HSE06 run on amorphous indium gallium zinc oxide (In:Ga:Zn = 2:1:1 in atomic ratio) with interstitial hydrogen, independent structural model 2 with 171 atoms (remark: a learned potential made the glass; not checked against measurements; the RPA puts such levels lower in energy) finished: (+1/-1) transition level below the conduction band minimum (most stable site for each charge state, hydride only for charge -1) = -0.92 eV, (+1/-1) charge transition level below the conduction band minimum, between the most stable site of each charge state = -0.44 eV
HISS run on O vacancy with added H and F near the a-Al2O3/a-In3GaZn2O8 interface, 0.4 Å from interface 1 on the amorphous Al2O3 side (remark: one site in one model; a lower structure may be missing; not checked against measurements) finished: binding energy (positive if bound) relative to a free H atom and a free F atom (charge +2 before and after) = 7.61 eV, binding energy (positive if bound) relative to a free H atom and a free F atom (Fermi level at the VBM of amorphous In3GaZn2O8) = 7.61 eV, binding energy (positive if bound) relative to a free H atom and a free F atom (Fermi level at mid-gap of amorphous In3GaZn2O8) = 7.61 eV, binding energy (positive if bound) relative to a free H atom and a free F atom (Fermi level at the CBM of amorphous In3GaZn2O8) = 7.61 eV